Simulation summary

LDA run on TlGaSSe (P63mc) finished: wavenumber of the lowest-lying optical phonon at the Brillouin zone centre (negative if imaginary) = 17.67 cm^-1
TM run on CrMo3Ru2 (R-3m), (11-20)-plane biaxial strain: -2.4% finished: near-Fermi-level density of states (DOS, window half-width ≈ 0.2 eV) = 0.681 states/eV per atom, E(ε) − E(0) = 26.65 meV/atom, mean in-plane stress σ_∥ (positive = tensile) = -12.10 GPa
Stillinger-Weber (force field) run on Cd3HgS2Se2 (R3m) finished: wavenumber of the lowest-lying optical phonon at the Brillouin zone centre (negative if imaginary) = 46.41 cm^-1
PET-MAD-S 1.6 (machine-learned potential) run on Ti3N2 (R3m) (remark: without LO-TO splitting) finished: maximum zone-center phonon frequency (no LO-TO splitting) = 626 cm^-1